DFT results

Compound	Space group	System	Theory	Remark	Result
Mo₃CrCN₃	P3m1	O substituting for C, 1 out of 4	LDA	doubtful: it includes the strain energy of another functional's geometry	substitution energy -2.06 eV
PbGeSi₄	P3m1	-	TPSS	-	density of states within about 0.4 eV of the Fermi level 0.120 states/eV per atom
InGa₂AlO₆	R3	Cd substituting for Al, 1 out of 4	LAK	-	net spin moment of the cell 1 μB; largest spin moment on one atom 0.131 μB
ordered Hf₀.₅Ti₀.₅Si₂	F222	(110) surface plane, t_film = 4.2 Å	PBE	-	work function 3.67 eV
LiSrTiH₆	F4̄3m	Cd substituting for Li, 1 out of 4	r²SCAN	-	net spin moment of the cell 5 μB; largest spin moment on one atom 0.693 μB
Hf₂ZrMoSe₄Te₄	-	freestanding sheet	PBEsol	-	mean distance to the nearest neighbour 2.666 Å; height between the outermost atoms 3.503 Å; lattice constant a 7.337 Å; lattice constant b 12.74 Å; mean distance from Zr to its 6 nearest neighbours 2.760 Å; mean distance from Mo to its 6 nearest neighbours 2.674 Å
ordered Sn₀.₁Ge₀.₂Si₀.₇	Cm	neutral vacancy on the Si sublattice (site 7 of 7), 30-atom cell, chemical potentials of the pure elements	PBE	-	defect formation energy 2.45 eV
FePd	R3̄m	neutral Fe on the Pd site, cell size N_atoms = 32	PBE	-	density of states within about 0.4 eV of the Fermi level 0.976 states/eV per atom; spin polarisation near the Fermi level -65.32 %; net spin moment of the cell 53.08 μB; largest spin moment on one atom 2.937 μB
NbTi	Cmmm	(100) surface plane, t_film = 6.4 Å	PBEsol	-	surface energy 2.21 J/m²
SnSiGe2O8	Immm	-	rigid-ion Morse (force field)	-	shear modulus (Hill average) 140.1 GPa; Young's modulus (Hill average) 355.9 GPa; highest zone-centre vibration of the computed cell 1001 cm⁻¹; energy of mixing from SnGeO4 and SiGeO4 in the Cmmm structure 37.56 meV/atom
ordered Ge₁.₅Si₁.₅N₄	R3	neutral Ge interstitial, 28-atom cell, chemical potentials of the pure elements	PW91	doubtful: it includes the strain energy of another functional's geometry	defect formation energy 8.90 eV
Ga2HfMoO8	Cm	-	GW (G0W0@PBE)	-	calculated band gap 3.40 eV